According to optB88-vdW, Pb4Sn2STe5 (P3m1) (remark: doubtful) has a hole effective mass (harmonic mean over directions) of 0.082 m₀.

At the r2SCAN+D3(BJ) level, LiH3O2 (C2/m) (+1.5% biaxial strain in the (001) plane, other dimensions held) (remark: doubtful) shows a hole effective mass (harmonic mean over directions) of 3.535 m₀.

According to AK13, SnCdSeTe (P6_3mc) (on the lattice of SnZnSeTe) has a hole effective mass (harmonic mean over directions) of 0.450 m₀.

At the PBEsol level, MgZn3Hf4N8 (C2) (remark: doubtful) shows a hole effective mass (harmonic mean over directions) of 1.778 m₀.